Simulation summary

Hf6C2O (space group P-31m) | r2SCAN | average DOS within approximately ±0.4 eV of the Fermi level 0.674 states/eV per atom | frequency of the highest optical mode at Γ in the computed cell 602.7 cm^-1
TiV2SiC4 (space group Pmm2) | AM05 | average DOS within approximately ±0.4 eV of the Fermi level 0.465 states/eV per atom | ΔE$_{mix}$ vs. Pmm2 TiSi$_{3}$C$_{4}$ and Pmm2 TiV$_{3}$C$_{4}$ 71.79 meV per atom